According to PET-OMat-S (machine-learned potential), Fe3Co4Ni5 (Pmm2) (+1% biaxial strain in the (001) plane) has a volume of 11.1 Å³/atom.
At the GGA-PBEsol level, orthorhombic SrMgSi (Pnma, #62) (uniaxial strain ε = -1% along [100]) shows a volume of 24.5 Å³/atom.
According to PET-MAD-S 1.6+D3(BJ) (machine-learned potential), urea phase IV (CH₄N₂O) (under 0.5 GPa pressure) has a volume of 7.8 Å³/atom.
According to rMS-RPBEl, tetragonal CaSnS₂ (P4/mmm, #123) has a volume of 24.6 Å³/atom.
According to HSE06 hybrid DFT, tetragonal Ta₃Mo₅ (P4/mmm, #123) has a volume of 16.2 Å³/atom.
According to HSE06 hybrid DFT, SnGeO4 (I-4) has a volume of 19.6 Å³/atom.
According to LAK, monoclinic Ge₂Sn₃C₃ (Pm, #6) has a volume of 18.7 Å³/atom.
According to WC, trigonal YLuN₂ (P3̄m1, #164) ((0001) plane strained biaxially by +1.2%) has a volume of 14.0 Å³/atom.
According to HSE06 hybrid DFT, trigonal SrTiV₂O₈ (P3̄m1, #164) (P3̄m1 symmetry prior to optimization) has a volume of 14.6 Å³/atom.
According to GGA-PBEsol, LaMn2Si2N (Cmmm) has a volume of 13.9 Å³/atom.
According to PET-OMat-S (machine-learned potential), Ge6Se5Te (C2/m) (at 8 GPa) has a volume of 20.9 Å³/atom.
According to r2SCAN meta-GGA, FeCoNi6 (Cmcm) (-0.5% biaxial strain in the (010) plane) has a volume of 10.7 Å³/atom.
According to CHGNet 0.3.0 (machine-learned potential), tetragonal Lu₂CrAlO₆ (P4/mmm, #123) (remark: not the ground state) has a volume of 10.6 Å³/atom.
According to GGA-PBEsol, monoclinic Ti₂Nb₂Cr₆CoNi (P2/m, #10) has a volume of 12.9 Å³/atom.
According to MACE-MPA-0 (machine-learned potential), cubic AuCu₇ (Fm3̄m, #225) has a volume of 12.9 Å³/atom.
According to MS0, SnCd3STe3 (P3m1) has a volume of 33.7 Å³/atom.